Simulation summary

1. Ru(0001)-(2×2) with 0.25 ML of O in hcp sites, surface Ru atom (bonded to H, O and 9 Ru; 1.1 Å below the adsorbate-free surface's top heavy atom) beside the adsorbed product of the step Pt(MeCp)Me3 → C9H15Pt* + H* (Pt(MeCp)Me3 dissociates at a C-H bond of the ring's methyl), adsorption density 0.99 nm⁻²: r2SCAN+rVV10 (remark: the product may have lower forms) Ru–H bond length 1.90 Å, Ru–O bond length 2.02 Å, shortest Ru–Ru bond length 2.58 Å, largest bond length d(Ru–Ru) 2.82 Å